rutile polymorph of TiO$_2$, epitaxial (101) film fully strained on RhO$_2$, P21/c phase | GGA-PBEsol (remark: not checked against measurements) | strain energy relative to the unstrained cell 18.1 meV per formula unit | average in-plane stress σ$_{avg}$ (> 0 for tension) -5.6 GPa | basal-parameter misfit strain imposed on the film plane (+ tensile, − compressive) -2.74 % | ε$_{in}$-plane imposed through lattice constant c (tensile strain positive) 4.78 %
Pca2₁ ZrO$_2$ with 9.38% Ni on cation sites, compensated by vacancies on 4.69% of O sites, no applied stress, random alloy modelled by one Zr$_{29}$Ni$_3$O$_{61}$ SQS, single-domain, axis convention: 1 the longest axis, 3 parallel to P on the fluorite-referenced branch | r²SCAN (remark: not checked against measurements) | piezoelectric coefficient d$_{33}$ -0.7 pm/V | piezoelectric coefficient d$_{31}$ 1.9 pm/V | piezoelectric coefficient d$_{32}$ -4.2 pm/V | piezoelectric coefficient d$_{15}$ 2.5 pm/V | piezoelectric coefficient d$_{24}$ 15.3 pm/V | d$_{33}$,f of a substrate-clamped film along the c axis -1.71 pm/V
AlN(10-10), with one NH2 on each top Al and one H on each top N, band of the Al-N stretch of NH2 bonded to Al (mixed with the rock of NH2 bonded to Al; motion of the slab's own bonds; the higher in wavenumber of 2 such; one mode per cell) at the reacting site before the step N-H* + MoO2Cl2 → N-MoO2Cl* + HCl, 0.9 nm² cell | r2SCAN+rVV10 | vibrational frequency in the harmonic approximation 752 cm-1
Al at the Σ11 (332)[1$\bar{1}$0] STGB in fcc Cu, substitutional at Cu site, 0.83 solute atoms/nm² | r²SCAN | shortest aluminum-copper distance 2.52 Å | Bader charge on the aluminum solute 1.54 e | normal expansion relative to the clean grain boundary 0.02 Å
4H-SiC(000$\bar{1}$) with single-bilayer steps and hydrogen passivation everywhere but the reaction site, reaction CH3* + H* → CH2* + H2(g) (elimination from an adsorbed fragment; the group's H leaves with the other site's H, and its C atom bonds to that site) at two neighbouring atoms of a step's edge (Si-CH3 and Si-H), in-plane supercell area 2.62 nm² | ωB97M-V//r2SCAN+rVV10 with a CCSD(T) cluster correction (remark: not checked against measurements) | ΔE$_{rxn}$ (separated products) 2.82 eV | surface reaction energy excluding product desorption 2.75 eV | desorption energy of the gaseous product 0.07 eV
aqueous equilibrium [Ce(H2O)9]⁴⁺ + H2PO4⁻ ⇌ [Ce(H2PO4)(H2O)8]³⁺ + H2O, ligand, in any protonation state: phosphate | ωB97M-V/SMD//B3LYP-D4 with 12 explicit outer waters (remark: this method missed its lab check; the method's mean absolute error on like measurements is 1.8 log units) | log stability constant (log₁₀ K) at 25 °C 0.9 | standard Gibbs energy of reaction (Δ$_r$G°) at 25 °C -5.4 kJ/mol
α-V$_3$S, r2SCAN lattice parameters and atomic positions | LAK | G/A (ballistic) across (001) 0.434 ×10¹⁵ S/m² | G/A (ballistic) across (100) 0.307 ×10¹⁵ S/m² | G/A (ballistic) across (110) 0.306 ×10¹⁵ S/m² | G/A (ballistic) across (101) 0.417 ×10¹⁵ S/m² | G/A (ballistic) across (111) 0.402 ×10¹⁵ S/m²
*Al(CH$_3$)$_3$Cl → *Al(CH$_3$)$_3$ + *Cl on the Al/Rh-terminated RhAl(110) facet | harmonic transition-state theory on rev-vdW-DF2 (remark: this method missed its lab check on barriers) | log10 of the backward rate constant in site⁻¹ s⁻¹ at 300 °C and unit coverages 6.5
Al substituting for Co at the Σ11 (113)[1-10] symmetric tilt grain boundary in fluorite CoSi2, substituting on the most open Co site, one solute atom per 0.94 nm² | r²SCAN (remark: not checked against measurements) | energy of the segregated solute minus that of the solute on a substitutional site in bulk CoSi$_2$ -0.74 eV
AbC AcB-stacked antiparallel bilayer HfSe$_2$, biaxial strain of -2%, stacking sequence read from the bottom up, capital letters denote anions | rev-vdW-DF2 (remark: not checked against measurements; rough, as the gap is nearly or fully closed; sensitive to the choice of valence shells) | interlayer distance between facing atomic planes 3.104 Å
gas-phase DEA reaction RuO$_2$Br + e⁻ → RuOBr⁻ + O | r2SCAN-D4//ωB97X-D3(BJ) (remark: not checked against measurements) | thermochemical threshold E$_{th}$(0 K) 2.96 eV
InGaZnO4 [P2/m], N on O's site next to a vacancy of In, with its cations ordered, in its lowest form at each charge | DD-r2SCAN (remark: not checked against measurements) | relaxation volume for q = +1, E$_F$ at the VBM 5.6 Å³ | ΔV$_{rel}$ (q = +1, E$_F$ = E$_C$) 9.3 Å³